Computed values

InY3Al2N6 (P3m1, #156)
functional: BLYP
conduction-band effective mass: 0.28 m₀

Mg2SnSiO6 (R3, #146)
functional: DFT (r2SCAN)
conduction-band effective mass: 0.40 m₀

Ca2MgZn3O6 (R3, #146), -3% biaxial strain in the (0001) plane
functional: DFT-PBEsol
conduction-band effective mass: 0.26 m₀

GeSi3 (P3m1, #156), +3% biaxial strain in the (0001) plane, other dimensions held
functional: DFT-PBE
remark: doubtful: the gap is so narrow that the bands may be inverted
conduction-band effective mass: 0.11 m₀

SnSi7C8 (Pm), +2.25% shear strain between [010] and [001]
functional: GFN1-xTB (tight binding)
conduction-band effective mass: 0.59 m₀

C40 chromium disilicide
functional: DFT (LDA)
conduction-band effective mass: 0.78 m₀
experimental value: electron mass 12 m_e (C40, density-of-states)

matlockite-type BaFCl
functional: rSCAN
conduction-band effective mass: 0.55 m₀

Zn2SeTe (P3m1)
functional: PW91
conduction-band effective mass: 0.09 m₀

BaSrHf2O6 (P4/mmm, #123), +1.2% shear strain between [110] and [001]
functional: rev-vdW-DF2
remark: doubtful: the result may have an error that comes from the set-up or the analysis
conduction-band effective mass: 0.47 m₀

W3MoO8 (P-6m2)
functional: DFT-PBEsol
conduction-band effective mass: 0.62 m₀

HgZnS2 (P2), +2.4% uniaxial strain along [001], other dimensions held
functional: DFT-PBEsol
remark: doubtful: the gap is so narrow that the bands may be inverted
conduction-band effective mass: 0.13 m₀

VReS4, nanosheet
functional: DFT-PBE
conduction-band effective mass: 0.52 m₀

LiBiV4O12 (P-1, #2), at 10 GPa
functional: DFT-PBEsol
remark: doubtful
conduction-band effective mass: 1.88 m₀

CSi5N8 (F-43m, #216)
functional: DFT-PBEsol
conduction-band effective mass: 0.47 m₀

Mg4SnSiO8 (F-43m, #216), -2.4% biaxial strain in the (001) plane
functional: DFT-PBEsol
conduction-band effective mass: 0.34 m₀

vanadyl arsenate (P-1, #2), +2% biaxial strain in the (001) plane
functional: PBE+D3(BJ)
remark: doubtful
conduction-band effective mass: 5.52 m₀